Calculated properties

| Formula | Case | Theory | Remark | Result |
|---|---|---|---|---|
| near-interface V_P at the Al₂O₃/InP(001) interface, In-terminated | 7.9 Å into the InP from interface 2, the lower cation-terminated (001) face of InP against Al2O3, at a site bonded to 4 In | HSE06 | one site in one model; a metastable level; this method missed its lab check | E(0/-1) − EV, with EV of InP 0.92 eV; EC − Et (0/-1, InP) 0.40 eV; defect level (0/-1) above EV of a-Al₂O₃ 2.16 eV; trap depth below the conduction band of amorphous Al₂O₃, 0/-1 transition 3.28 eV |
| near-interface V_P at the HfO₂/InP(001) interface, In-terminated | interface 1 (HfO₂ on the upper cation-terminated (001) face of InP), 8.0 Å into InP, bonded to 4 In | r²SCAN | one site in one model; a metastable level in HSE06; not converged with the cell's size; the same calculation in HSE06 missed its lab check | E(+3/+2) − EV, with EV of InP 0.13 eV; E(+1/0) − EV, with EV of InP 0.85 eV |
| In vacancy near the pseudomorphic In₀.₅Ga₀.₅As/InP(001) interface | 8.1 Å into the In₀.₅Ga₀.₅As from interface 1, site bonded to 4 As | HSE06 | one site in one model; the defect moves or rebonds away from this site; not converged with the cell's size; this method missed its lab check | E(+1/-2) − EV, with EV of InP 0.94 eV; EC − Et (+1/-2, InP) 0.38 eV |